According to r2SCAN, As on Si's site next to interstitial O in 4H-SiC (P63mc) (4H polytype, charge +1, on the Si site with 4 C at 1.88 to 1.89 Å and the C site with 4 Si at 1.88 to 1.90 Å) (remark: such values missed their lab check) has an initial-state C 1s binding-energy shift from the perfect crystal (one atom 2.8 Å from the defect's centre) of 0.46 eV, an initial-state C 1s binding-energy shift from the perfect crystal (one atom 2.9 Å from the defect's centre) of 1.14 eV, an initial-state C 1s binding-energy shift from the perfect crystal (one atom 3.0 Å from the defect's centre) of 0.44 eV, an initial-state Si 2p binding-energy shift from the perfect crystal (one atom 3.0 Å from the defect's centre) of 0.51 eV, an initial-state Si 2p binding-energy shift from the perfect crystal (one atom 3.2 Å from the defect's centre) of 0.53 eV and an initial-state C 1s binding-energy shift from the perfect crystal (one atom 3.5 Å from the defect's centre) of -0.04 eV.